Crystal, Space group, System, Method, Result, lab value
RhPt₂Ga₂, #164, "(0001) facet, film thickness 10.4 Å", HSE12, calculated band gap 0.00 eV, -
ε-InSe, -, -, PBEsol+D3(BJ), mean electron effective mass 0.07 electron masses, InSe (phase not stated): electron mass = 0.143 m_e
O3-LiTiS₂, -, "neutral Li on the Ti site, 52-atom host supercell", HSEsol, density of states within about 0.4 eV of the Fermi level 0.333 states/eV per atom, -
NbMo₅PtAg, #25, "Au-for-Ag substitution, on 1 of 4 sublattice sites", HISS, density of states within about 0.4 eV of the Fermi level 0.674 states/eV per atom, -